Computed values

r2SCAN meta-GGA gives BiP5 [P21/m] a smallest phosphorus–phosphorus separation d_min of 2.17 Å and a dNN(Bi–P) of 2.82 Å.